First-principles data

With PBE, we obtain for a neutral Ge vacancy in HfGe2SiO8 (Cmmm) (24-atom cell, from the pure elements) (remark: doubtful: it includes the strain energy of another functional's geometry) an E_form of 9.5 eV.
Calculations on a neutral N vacancy (next to 2 Ge and 1 Si) in GeSiN2O (Cm) (30-atom cell, from the pure elements) with PBEsol (remark: doubtful) yield an E_form of 3.8 eV.
With r2SCAN+rVV10, we obtain for neutral antisite Sn on the Te sublattice in tin telluride SnTe₂ (#141) (24-atom cell, Te-rich) (remark: doubtful: it includes the strain energy of another functional's geometry) an E_form of 0.5 eV.
With r2SCAN+D3(BJ), we obtain for a neutral Cu interstitial in Sc2TaNbO8 (P2) (24-atom cell, from the pure elements) (remark: doubtful: it includes the strain energy of another functional's geometry) an E_form of 3.8 eV.
With r²SCAN, we obtain for a neutral vacant Mo site in Ti-Mo compound TiMo (#65) (32-atom cell, Mo-rich) (remark: doubtful: it includes the strain energy of another functional's geometry) an E_form of 2.6 eV.
Calculations on the neutral S self-interstitial in Cd₄Hg₂S₅Te (#1) (24-atom cell, from the pure elements) with TPSS (remark: doubtful: it includes the strain energy of another functional's geometry) yield an E_form of 1.1 eV.
Calculations on a neutral vacant Al site (3-fold site) in Al₂NP (#160) (28-atom cell, from the pure elements) with vdW-DF-C09 (remark: doubtful: it includes the strain energy of another functional's geometry) yield an E_form of 3.1 eV.
With PBEsol, we obtain for neutral Cu at an interstitial site in zincblende InAs (32-atom cell, In-rich) an E_form of 1.5 eV.
Calculations on a neutral Si vacancy (site 9 of 13) in GeSi13 (R3m) (42-atom cell, Si-rich) with PET-OMat-S (machine-learned potential) yield an E_form of 3.5 eV.
Calculations on neutral antisite Hg on the Cd sublattice in cadmium mercury iodide CdHgI₄ (#115) (24-atom cell, from the pure elements) with LDA (remark: doubtful: it includes the strain energy of another functional's geometry) yield an E_form of 0.8 eV.
With PBE, we obtain for neutral antisite Ge on the Si sublattice (site 2 of 10) in Ge₂Si₅ (#8) (42-atom cell, Si-rich) (remark: doubtful: it includes the strain energy of another functional's geometry) an E_form of 0.0 eV.
With PBEsol, we obtain for neutral N at an interstitial site in hexagonal Ta₅Si₃ (#193) (32-atom cell, Ta-rich) an E_form of -3.8 eV.
Calculations on neutral antisite In on the Al sublattice (site 1 of 3) in indium aluminum antimonide In₂Al₃Sb₅ (#8) (30-atom cell, from the pure elements) with PBE yield an E_form of 0.1 eV.
With r2SCAN+rVV10, we obtain for a neutral O vacancy (next to 2 Al) in Bi2CoAlO6 (Pmm2) (30-atom cell, from the pure elements) (remark: not the ground state; doubtful: it includes the strain energy of another functional's geometry) an E_form of 3.0 eV.
With optB88-vdW, we obtain for a neutral vacant Pb site in tetragonal PbTiO₃ (#99) (under +2% of biaxial strain in the (001) plane, 40-atom cell, from the pure elements) (remark: doubtful: it includes the strain energy of another functional's geometry) an E_form of 4.8 eV.
Calculations on neutral antisite In on the Ga sublattice (site 2 of 2) in indium gallium aluminum oxide InGa₂AlO₆ (#8) (30-atom cell, from the pure elements) with PBE yield an E_form of 1.3 eV.
Calculations on the neutral Cu self-interstitial in alpha-CuAlCl₄ (24-atom cell, from the pure elements) with LDA (remark: doubtful: it includes the strain energy of another functional's geometry) yield an E_form of 2.6 eV.
Calculations on neutral antisite Ni on the Mo sublattice (next to 8 Al and 2 Cu) in Mo-Cu-Ni-Al compound Mo₂CuNiAl₈ (#123) (24-atom cell, from the pure elements) with r²SCAN (remark: doubtful: it includes the strain energy of another functional's geometry) yield an E_form of 0.9 eV.
With MACE-MPA-0 (machine-learned potential), we obtain for neutral O at an interstitial site in r-BN (50-atom cell, N-rich) (remark: doubtful: it includes the strain energy of another functional's geometry) an E_form of 1.1 eV.
Calculations on neutral antisite Hg on the Zn sublattice in mercury zinc telluride HgZnTe₂ (#186) (32-atom cell, from the pure elements) with PBEsol yield an E_form of 0.5 eV.
Calculations on a neutral vacant Ga site in wurtzite GaN (#186) (36-atom cell, Ga-rich) with PET-OMat-S+D3(BJ) (machine-learned potential) yield an E_form of 7.7 eV.
Calculations on a neutral C vacancy (site 2 of 2) in graphite (C) (P63/mmc) (48-atom cell, from the pure elements) with r2SCAN+rVV10 (remark: doubtful) yield an E_form of 8.3 eV.
Calculations on neutral antisite As on the Sb sublattice in CuPt-type Ga₂AsSb (28-atom cell, from the pure elements) with PBE yield an E_form of -0.4 eV.
Calculations on a neutral vacant Se site (site 1 of 3) in lead tin selenide Pb₄SnSe₅ (#12) (30-atom cell, from the pure elements) with LDA (remark: doubtful: it includes the strain energy of another functional's geometry) yield an E_form of 2.3 eV.